DFT results

| compound | system | theory | remark | result |
|---|---|---|---|---|
| N2O on amorphous HfO2 with 6.7 OH/nm² | coverage 0.84 per nm², intact | r²SCAN+rVV10 | one small patch, and a learned potential made the glass | E_def,surf 0.04 eV; distortion energy of the adsorbate, E_dist,ads 0.00 eV; adsorbate-slab interaction energy, excluding deformation energies -0.52 eV; nonlocal vdW term of the adsorption energy -0.23 eV; change in vibrational zero-point energy (ZPE) due to adsorption 0.03 eV; largest harmonic wavenumber of the adsorbed species 2358 cm^-1 |
| GeH4 on an a-Si3N4 slab with 4.3 NH2 and 4.3 NH per nm² | coverage 0.86 per nm², intact | r²SCAN+rVV10 | one small patch, and a learned potential made the glass; the surface is metastable, as it has a lower form | E_def,surf 0.01 eV; distortion energy of the adsorbate, E_dist,ads 0.01 eV; adsorbate-slab interaction energy, excluding deformation energies -0.35 eV; nonlocal vdW term of the adsorption energy -0.20 eV; change in vibrational zero-point energy (ZPE) due to adsorption 0.04 eV; largest harmonic wavenumber of the adsorbed species 2189 cm^-1 |
| C2F4 on clean Cu(111) | coverage 1.14 per nm², intact | r²SCAN+rVV10 | - | E_def,surf 0.10 eV; distortion energy of the adsorbate, E_dist,ads 4.11 eV; adsorbate-slab interaction energy, excluding deformation energies -4.82 eV; nonlocal vdW term of the adsorption energy -0.38 eV; change in vibrational zero-point energy (ZPE) due to adsorption -0.04 eV; largest harmonic wavenumber of the adsorbed species 1152 cm^-1 |
| Me3Al on the unpassivated TiN(100) surface | coverage 0.86 per nm², intact | r²SCAN+rVV10 | - | E_def,surf 0.23 eV; distortion energy of the adsorbate, E_dist,ads 0.76 eV; adsorbate-slab interaction energy, excluding deformation energies -3.14 eV; nonlocal vdW term of the adsorption energy -0.50 eV |
| AsH3 on hydroxylated rutile SnO2 (110) with 4.7 on-top OH and 4.7 bridging OH groups per nm² | coverage 0.78 per nm², intact | r²SCAN+rVV10 | - | E_def,surf 0.02 eV; distortion energy of the adsorbate, E_dist,ads 0.00 eV; adsorbate-slab interaction energy, excluding deformation energies -0.28 eV; nonlocal vdW term of the adsorption energy -0.16 eV; change in vibrational zero-point energy (ZPE) due to adsorption 0.03 eV; largest harmonic wavenumber of the adsorbed species 2218 cm^-1 |
| SiF4 on an amorphous SiO2 surface with an Si-CH3 density of 4.1 nm⁻² | coverage 0.69 per nm², intact | r²SCAN+rVV10 | one small patch, and a learned potential made the glass | E_def,surf 0.02 eV; distortion energy of the adsorbate, E_dist,ads 0.01 eV; adsorbate-slab interaction energy, excluding deformation energies -0.45 eV; nonlocal vdW term of the adsorption energy -0.28 eV; change in vibrational zero-point energy (ZPE) due to adsorption 0.02 eV; largest harmonic wavenumber of the adsorbed species 1033 cm^-1 |
| Pt(MeCp)Me3 adsorbed on Si(111), with one H on each top Si atom | coverage 0.87 per nm², intact | r²SCAN+rVV10 | - | E_def,surf 0.00 eV; distortion energy of the adsorbate, E_dist,ads 0.01 eV; adsorbate-slab interaction energy, excluding deformation energies -0.43 eV; nonlocal vdW term of the adsorption energy -0.37 eV |
| Mo(C6H6)2 on an amorphous Si2N2O substrate functionalized with NH2 (1.7/nm²), OH (3.4/nm²) and NH (3.4/nm²) | coverage 0.85 per nm², intact | r²SCAN+rVV10 | one small patch, and a learned potential made the glass; the surface is metastable, as it has a lower form | E_def,surf 0.16 eV; distortion energy of the adsorbate, E_dist,ads 0.04 eV; adsorbate-slab interaction energy, excluding deformation energies -1.02 eV; nonlocal vdW term of the adsorption energy -0.56 eV |
| SiHCl3 on Ir(111) bearing a (2×2) quarter layer of O at fcc sites | coverage 0.98 per nm², intact | r²SCAN+rVV10 | partly dissociated, with a bond stretched by over 18%; at best metastable, as a reacted form is lower in r2SCAN+rVV10 | E_def,surf 0.39 eV; distortion energy of the adsorbate, E_dist,ads 3.51 eV; adsorbate-slab interaction energy, excluding deformation energies -5.13 eV; nonlocal vdW term of the adsorption energy -0.71 eV; change in vibrational zero-point energy (ZPE) due to adsorption 0.01 eV; largest harmonic wavenumber of the adsorbed species 2274 cm^-1 |
| Pt(MeCp)Me3 adsorbed on hydroxylated anatase TiO2(001), with 4.7 terminal OH per nm² | coverage 0.78 per nm², intact | r²SCAN+rVV10 | the real surface's reconstruction is left out | E_def,surf 0.09 eV; distortion energy of the adsorbate, E_dist,ads 0.07 eV; adsorbate-slab interaction energy, excluding deformation energies -0.92 eV; nonlocal vdW term of the adsorption energy -0.43 eV |
| EtOH adsorbed on a free monolayer of WS2 | coverage 0.72 per nm², intact | r²SCAN+rVV10 | - | E_def,surf 0.00 eV; distortion energy of the adsorbate, E_dist,ads 0.00 eV; adsorbate-slab interaction energy, excluding deformation energies -0.29 eV; nonlocal vdW term of the adsorption energy -0.20 eV |
| Hf(NMe2)4 adsorbed on amorphous InGaZnO4 with 6.9 OH per nm² | coverage 0.86 per nm², intact | r²SCAN+rVV10 | one small patch, and a learned potential made the glass; the surface is metastable, as it has a lower form | E_def,surf 1.38 eV; distortion energy of the adsorbate, E_dist,ads 1.34 eV; adsorbate-slab interaction energy, excluding deformation energies -5.40 eV; nonlocal vdW term of the adsorption energy -0.98 eV |
| InMe3 adsorbed on Ru(0001), with a full layer of H in fcc hollows | coverage 0.99 per nm², intact | r²SCAN+rVV10 | - | E_def,surf 0.01 eV; distortion energy of the adsorbate, E_dist,ads 0.08 eV; adsorbate-slab interaction energy, excluding deformation energies -0.82 eV; nonlocal vdW term of the adsorption energy -0.49 eV |
| pyrrole adsorbed on bare RuO2(110) | coverage 0.85 per nm², intact | r²SCAN+rVV10 | the slab's magnetism is unchecked; the slab's magnetism is probably much exaggerated | E_def,surf 2.28 eV; distortion energy of the adsorbate, E_dist,ads 3.91 eV; adsorbate-slab interaction energy, excluding deformation energies -8.21 eV; nonlocal vdW term of the adsorption energy -0.57 eV |
| SiH3(NMe2) adsorbed on hydroxylated wurtzite ZnO(10-10), with 3.0 terminal OH, 3.0 bridging OH and 3.0 H2O per nm² | coverage 0.75 per nm², intact | r²SCAN+rVV10 | at best metastable, as a reacted form is lower in r2SCAN+rVV10 | E_def,surf 0.04 eV; distortion energy of the adsorbate, E_dist,ads 0.02 eV; adsorbate-slab interaction energy, excluding deformation energies -0.65 eV; nonlocal vdW term of the adsorption energy -0.30 eV |
| adsorbed SOCl2 on clean Pnma NiSi(010), with b the shortest cell edge | coverage 0.89 per nm², intact | r²SCAN+rVV10 | the thin slab distorts; the surface is metastable, as it has a lower form; at best metastable, as a reacted form is lower in r2SCAN+rVV10 | E_def,surf 0.31 eV; distortion energy of the adsorbate, E_dist,ads 2.29 eV; adsorbate-slab interaction energy, excluding deformation energies -6.43 eV; nonlocal vdW term of the adsorption energy -0.45 eV; change in vibrational zero-point energy (ZPE) due to adsorption 0.01 eV; largest harmonic wavenumber of the adsorbed species 847 cm^-1 |
| GaCl3 on clean W(110) | coverage 0.88 per nm², intact | r²SCAN+rVV10 | at best metastable, as a reacted form is lower in r2SCAN+rVV10 | E_def,surf 0.18 eV; distortion energy of the adsorbate, E_dist,ads 1.01 eV; adsorbate-slab interaction energy, excluding deformation energies -4.18 eV; nonlocal vdW term of the adsorption energy -0.59 eV; change in vibrational zero-point energy (ZPE) due to adsorption 0.00 eV; largest harmonic wavenumber of the adsorbed species 348 cm^-1 |
| SiHMe3 adsorbed on a free monolayer of h-BN | coverage 0.74 per nm², intact | r²SCAN+rVV10 | - | E_def,surf 0.00 eV; distortion energy of the adsorbate, E_dist,ads 0.00 eV; adsorbate-slab interaction energy, excluding deformation energies -0.30 eV; nonlocal vdW term of the adsorption energy -0.22 eV |
| octafluorocyclobutane adsorbed on bare monoclinic ZrO2(-111) | coverage 0.75 per nm², intact | r²SCAN+rVV10 | - | E_def,surf 0.02 eV; distortion energy of the adsorbate, E_dist,ads 0.03 eV; adsorbate-slab interaction energy, excluding deformation energies -0.71 eV; nonlocal vdW term of the adsorption energy -0.37 eV |
| InEt3 adsorbed on hydroxylated α-Al2O3(0001), with 15.3 bridging OH per nm² | coverage 0.73 per nm², intact | r²SCAN+rVV10 | - | E_def,surf 0.16 eV; distortion energy of the adsorbate, E_dist,ads 0.34 eV; adsorbate-slab interaction energy, excluding deformation energies -1.92 eV; nonlocal vdW term of the adsorption energy -0.60 eV |
| SiH4 adsorbed on bare Ge(100), with buckled dimers (p(2×2)) | coverage 0.78 per nm², intact | r²SCAN+rVV10 | - | E_def,surf 0.03 eV; distortion energy of the adsorbate, E_dist,ads 0.05 eV; adsorbate-slab interaction energy, excluding deformation energies -0.45 eV; nonlocal vdW term of the adsorption energy -0.19 eV; change in vibrational zero-point energy (ZPE) due to adsorption 0.03 eV; largest harmonic wavenumber of the adsorbed species 2269 cm^-1 |
| HfCp2Me2 adsorbed on diamond(100)-(2×1), with one H on each dimer atom | coverage 0.99 per nm², intact | r²SCAN+rVV10 | - | E_def,surf 0.00 eV; distortion energy of the adsorbate, E_dist,ads 0.00 eV; adsorbate-slab interaction energy, excluding deformation energies -0.59 eV; nonlocal vdW term of the adsorption energy -0.52 eV |
| Si2Cl6 adsorbed on Si0.5Ge0.5(100)-(2×1), with one Cl on each dimer atom | coverage 0.82 per nm², intact | r²SCAN+rVV10 | one random arrangement of the alloy | E_def,surf 0.01 eV; distortion energy of the adsorbate, E_dist,ads 0.08 eV; adsorbate-slab interaction energy, excluding deformation energies -0.50 eV; nonlocal vdW term of the adsorption energy -0.37 eV |
| ClF3 on unpassivated MgO(100) | coverage 0.71 per nm², intact | r²SCAN+rVV10 | at best metastable, as a reacted form is lower in r2SCAN+rVV10 | E_def,surf 0.56 eV; distortion energy of the adsorbate, E_dist,ads 0.60 eV; adsorbate-slab interaction energy, excluding deformation energies -3.09 eV; nonlocal vdW term of the adsorption energy -0.22 eV; change in vibrational zero-point energy (ZPE) due to adsorption 0.02 eV; largest harmonic wavenumber of the adsorbed species 585 cm^-1 |